Computed values

| crystal | space group | case | method | remark | result |
|---|---|---|---|---|---|
| sapphire (Al2O3) | - | point defect Cr_Al, charge -2, spin 5/2, about C3 symmetry, nucleus: O with 3 Al at 1.78 to 1.87 Å, 2.5 Å from the atom with the most spin, mean of 3 alike | r2SCAN on HSE06 geometries | - | nuclear quadrupole coupling constant of ¹⁷O 2.93 MHz; Voronoi spin population of the atom 0.049 electrons |
| outward diffusion of O at the Cu(111) surface | - | the most weakly bound atom of an adsorbed layer of 5.9 O atoms/nm² (3 per cell), with the others left on the surface, from its most stable site up to 2.15 Å deep to that on the surface | r2SCAN+rVV10 on rescaled rev-vdW-DF2 geometries | not checked against measurements; a host atom moved far off its site; the saddle leads to a state with another adatom moved | energy barrier for the entire pathway, neglecting zero-point vibrational energy 0.25 eV |
| β-Si3N4(10-10) termination carrying 4.5 NH2 + 4.5 NH per nm² | - | Si atom (bonded to 4 Cl, and to 2 N of the surface) of intact adsorbed SiCl4, areal coverage of 0.76 per square nanometer | PBEsol ΔSCF on r2SCAN+rVV10 geometries | its lab check passed, but had no case like this | Si 2p3/2 BE (vs. E_vac of the adsorbate-free surface, one-point calibration to experiment) 106.66 eV; XPS chemical shift of Si 2p3/2 from the substrate component 1.21 eV |
| rhombohedral ordered PbZr0.5Ti0.5O3 | R3m | point defect Ce_Ti | r2SCAN | this charge state isn't settled | d_NN(Ce–O) at q = 0 2.15 Å; off-centre displacement of the Ce atom at charge 0 0.04 Å; d_NN(Ce–O) at q = -1 2.22 Å; off-centre displacement of the Ce atom at charge -1 0.02 Å |
| O interstitial in amorphous In2O3 | - | electron chemical potential at the CBM, ½O2 as the reservoir | HISS | a learned potential made the glass; not checked against measurements, and a related check on crystals missed | formation energy standard deviation among defect sites, charge -2 0.43 eV |
| isolated Sn atom on substrate-free 1T-HfSe2 single layer with a cross-layer Se vacancy pair on nearest-neighbour top and bottom sites | - | - | rev-vdW-DF2 on r2SCAN+rVV10 geometries | not checked against measurements; may not be converged; the empty opening is metastable; assumes that the spin changes freely; leaving the opening costs more | penetration barrier through the sheet from the landing site 0.18 eV; energy barrier for passing through the monolayer from its lowest-energy site 0.22 eV |
| Cl at an interstitial site in amorphous In-Zn oxide (In:Zn = 1:3 at. ratio) | - | charge -1, as a chloride ion, with Cl bonded to Zn at 2.36 Å, Zn at 2.67 Å, Zn at 2.71 Å, Zn at 2.77 Å | r2SCAN | a learned potential made the glass; a lower form exists | wavenumber of the highest harmonic normal mode of the defect in a frozen host 236 cm-1; q_Bader of that Cl -0.69 e |
| gas-phase dissociative electron attachment e⁻ + SbMe2(NiPr2) → SbMe(NiPr2)⁻ + CH3 | - | - | PBE0-D3(BJ)//ωB97X-D3(BJ) | not checked against measurements | thermochemical threshold at 0 K 1.47 eV |
| interstitial H near the interface of SiO2 on GaN(1-100) | - | 5.3 Å into the GaN from interface 1, bonded to 1 N at charge +1, bonded to 3 Ga at charge -1 | r2SCAN | one site in one model; shallow levels aren't counted; its depth differs with its charge | most stable defect charge state with the Fermi energy at the valence-band maximum of GaN 1 e; thermodynamically stable charge state at E_F = E_CBM in GaN -1 e |
| zinc-blende InP | - | P_In–Sn_In complex, charge +1, atom: In with 4 P at 2.54 to 2.62 Å, 4.1 Å from the defect | r2SCAN ΔSCF | such values missed their lab check, which had only other elements; one k-point can split like atoms by about 0.3 eV | change in indium 3d binding energy from its perfect-crystal value 0.37 eV; initial-state term of ΔE_B(In 3d) (defective minus perfect crystal) 0.41 eV; core-hole screening component of the indium 3d XPS chemical shift vs. the defect-free crystal -0.04 eV |
| ligand redistribution Al(CH3)2Cl(g) + BCl3(g) → Al(CH3)Cl2(g) + BCl2CH3(g) | - | - | CCSD(T)//ωB97X-D3(BJ) | not checked against measurements | Δ‡H at 298 K (singlet PES, referenced to separated reactants) 13.9 kJ/mol |
| tetragonal PbTiO3 | P4mm | interstitial Mn | DD-RSH-CAM | a lower state may be missing; a charge may not be stable; a further charge may be stable; this method missed its lab check | most positive stable charge state 7 e |
| Al(N(CH3)3) adsorbed on Al-terminated NiAl(100) | - | - | RPBE//rev-vdW-DF2 | the same calculation in rev-vdW-DF2 missed its lab check | formation energy referenced to solid Al and gas-phase CH4, NH3 and H2 2.01 eV |
| MgZnO2 | Pmc21 | C on Zn's site, an ordered alloy | r2SCAN with HSE06 band edges | a further charge may be stable; a charge may not be stable | most positive stable charge state 2 e; lowest stable defect charge state 0.00 e |
| a-Ga-Zn-O (cation ratio Ga:Zn = 1:5) | - | Zn atom (bonded to 4 O; 3.53 Å from the defect) at an O vacancy (charge 0; the missing O was bonded to 2 Ga and 1 Zn; nearest metals Ga at 1.6 Å, Ga at 1.8 Å, Zn at 2.5 Å, Zn at 3.0 Å and Zn at 3.4 Å) | LAK on r2SCAN geometries | such values missed their lab check; a learned potential made the glass | nuclear quadrupole coupling constant C_Q of ⁶⁷Zn -12.0 MHz |
| a free-standing (-111) film of 6 cation layers cut from monoclinic (P21/c) ZrO2 | - | with 2 H2O taken up on each face, doped with 1 Ti for Zr per 44 Å² cell, dopants in the middle layers | LDA on r2SCAN+rVV10 geometries | not checked against measurements | energy to dissolve rutile TiO2 in the host and precipitate monoclinic ZrO2 0.409 eV per Ti |
| orthorhombic TiSi2 | Fddd | randomly placed Pt atoms on Ti sites, 2.9 defects per 100 lattice sites, i.e. 9% of the Ti sublattice | PBEsol | - | typical Pt–Pt nearest-neighbor distance 4.46 Å; typical nearest-neighbor distance from Pt to Ti 3.12 Å; typical nearest-neighbor distance from Pt to Si 2.52 Å; typical Ti–Ti nearest-neighbor distance 3.16 Å; typical nearest-neighbor distance from Ti to Si 2.53 Å; typical Si–Si nearest-neighbor distance 2.50 Å |
| CaTiO3 perovskite (2 Er_Ti + 1 O vacancy per 8 f.u.) | - | stress-free P1 cell, most stable ordering found, pseudocubic frame with a ≤ b ≤ c | LDA | the same calculation in r2SCAN+rVV10 missed its lab check; the cell is polar, so this may be a frozen ferroelectric's response | a-axis soft-mode frequency 121 cm-1; soft-mode frequency ω_s in the b direction 82 cm-1; c-axis soft-mode frequency 77 cm-1; soft-mode fraction of the ionic dielectric tensor component ε_ion,aa 0.08; soft-mode fraction of the ionic dielectric constant along b 0.07; Δε_soft/ε_ion along c 0.07 |
| gas-phase protolysis SiH(N(CH3)2)(OH)2 + H2O → Si(N(CH3)2)(OH)3 + H2 | - | - | ωB97M-V//ωB97X-D3(BJ) | - | Eckart tunnelling factor κ at 100 °C for the highest TS 2.5; Eckart tunnelling factor κ at 200 °C for the highest TS 1.7; Eckart tunnelling factor κ at 300 °C for the highest TS 1.4; Eckart tunnelling factor κ at 400 °C for the highest TS 1.3 |
| CH3CHCH2 adsorbed on the Si/Ti termination of Ti5Si3(0001) | - | - | rev-vdW-DF2 | this method missed its lab check on binding energies; the program warned about an electronic state | harmonic Gibbs free energy of adsorption at 10 Pa and 200 °C -0.58 eV; harmonic Gibbs free energy of adsorption at 10 Pa and 300 °C -0.31 eV; harmonic Gibbs free energy of adsorption at 10 Pa and 400 °C -0.04 eV |
| H-Ge(111) surface with each top Ge atom singly terminated | - | etch step (*Ge)SiH2Cl + HF(g) → *GeH + SiH2ClF(g) (HF breaking the last Si-Ge back bond), cell area 1.25 nm² | rev-vdW-DF2//r2SCAN+rVV10 | r2SCAN+rVV10 missed its lab check on barriers | energy barrier from the adsorbed reactants to the transition state 1.44 eV; E(TS) − E(separated reactants) 1.21 eV; transition-state energy relative to the adsorbed products 2.23 eV |
| amorphous SiO2 surface carrying 4.1 × 10¹⁴ OH/cm² | - | loss peak (mostly the O-H stretch of OH bonded to Hf; the lower in wavenumber of 2 such) in the infrared difference spectrum (after less before, reacting groups only, field normal to the surface, 20 cm-1 line width) of the step O-H* + O-Hf(OH)3* → (O)2Hf(OH)2* + H2O (earlier: HfCl4 binds at O-H and loses Cl as HCl, then H2O replaces the grafted group's Cl with OH, releasing HCl (three times)), 1.5 nm² surface cell | r2SCAN+rVV10 | such values missed their lab check in r2SCAN+rVV10; one small patch, and a learned potential made the glass; the product may have lower forms | harm. freq. 3828 cm-1 |
| reaction Ru(dmbd)(CO)3* + O* → Ru(CH3C(CH)C(CH2)CH3)(CO)3* + OH* on Ru(10-15) | - | dmbd: 2,3-dimethylbutadiene | rev-vdW-DF2 | the barrier may be far too high, as the path may not begin at the reactant's lowest pose | stretched C-H bond length in the TS geometry (bond breaking) 1.49 Å; H-O bond length in the transition state (forming bond) 1.26 Å; TS imaginary mode frequency with a frozen slab (absolute value) 1632 cm-1; transition-state net Bader charge of the adsorbate -1.81 e; ΔE_ZPE‡ for the forward reaction -0.15 eV |
| ordered Hf0.5Zr0.5O2 | Pc | Ta_Hf–V_O complex, polar orthorhombic, layer-by-layer Hf/Zr ordering on (001), defect charge -1, O site (nearest neighbors: 2 Hf at 2.12–2.24 Å, 2 Zr at 2.15–2.26 Å) | r2SCAN | the vacancy's electrons may be shared out unevenly | Bader charge of one O atom 4.1 Å from the defect center -1.32 e; Bader charge of one O atom 4.3 Å from the defect center -1.34 e |